- reaction in which H₂O₂ in water oxidizes the germanium–silicon bond of the SiGe model cluster Ge(SiH₃)(OH)F-SiH₃, 3 further explicit waters, etchant at 1 mol/L, multistep oxidation: LC-ωPBE-D3(BJ)/SMD//B3LYP-D4 (remark: this method missed its lab check; rough, as its top isn't a saddle; ωB97M-V's barriers for Ge and SiGe are far above those from measured etch rates) activation free energy at 25 °C (largest rise from the reactants or any earlier minimum) 107.3 kJ mol⁻¹, log10 of the pseudo-first-order Eyring rate constant per bond in s⁻¹ at 25 °C and 1 mol/L etchant -6.0
- baddeleyite (ZrO₂), migration of the vanadium interstitial, path: the lowest for long-range travel along one line, charge +2: DD-r2SCAN (remark: not checked against measurements) diffusion energy barrier 2.56 eV
- wurtzite GaN, substitutional beryllium on the gallium site paired with a gallium monovacancy, net spin 2 μB at charge -2 and 1 μB at charge -3: DFT-HSE06 (remark: the pair isn't bound at some charges; such values missed their lab check) ΔE_rel at q = -2, initial geometry q = -3 0.54 eV, dimensionless Huang–Rhys coupling constant S for the defect relaxing in charge state -2 from its charge -3 geometry 13, effective vibrational quantum ħΩ at charge -2 along the generalized coordinate Q between charge states -2 and -3 36 meV, ΔE_rel at q = -3, initial geometry q = -2 0.64 eV, dimensionless Huang–Rhys coupling constant S for the defect relaxing in charge state -3 from its charge -2 geometry 14, effective vibrational quantum ħΩ at charge -3 along the generalized coordinate Q between charge states -2 and -3 40 meV
- Al8SbAs7 (space group F-43m), Gd on Al's site, an ordered alloy, on the 16e site with 4 As neighbours at a mean 2.48 Å: DD-RSH-CAM stable dopant charge state q (the only one) 0.00 e
- sixfold-coordinated site on the α-AlF₃ (01-12) surface, reaction Al(OiPr)2* + F* → Al vacancy + AlF(OiPr)2(g) at a top Al atom (originally bonded to 6 F), 1.92 nm² cell: RPBE//r2SCAN+rVV10 (remark: not checked against measurements; a state may be metastable) energy cost of releasing the etch product from the surface into the gas phase 2.54 eV
- P at the Si site with added H near the interface of a HfO₂/SiO₂ bilayer on Si₀.₇₅Ge₀.₂₅(001) strained to match Si, 2.1 Å into the Si0.75Ge0.25 from interface 1, the upper (001) face of Si0.75Ge0.25 against SiO2: TASK (remark: one site in one model; shallow levels aren't counted; includes a wider rearrangement of the stack) stable charge state across the Si₀.₇₅Ge₀.₂₅ band gap 0.00 e
- Mo(acac)2* on the Mo(111) surface, acac: acetylacetonate: optB88-vdW//rev-vdW-DF2 (remark: the same calculation in rev-vdW-DF2 missed its lab check) energy of formation from Mo(s), CH₄(g), H₂O(g) and H₂(g) 4.80 eV
- C-type Sc₂O₃, migration of the sulfur interstitial, path: the lowest for long-range travel, charge +2: DFT-HSE06 (remark: a rival form or path lies close; not checked against measurements) lowest principal value of the elastic dipole difference, saddle point minus orientation-averaged ground state (positive = expansive) -10.4 eV, middle principal value of the elastic dipole difference between the transition state and the orientational average of the ground state, positive for expansion -7.0 eV, largest principal value of the saddle-point elastic dipole tensor relative to the orientationally averaged ground-state dipole tensor (positive for lattice expansion) 12.8 eV